Computed values

With r2SCAN, we obtain for YPdTeO6 in P-31c a formation energy of -1.7 eV/atom.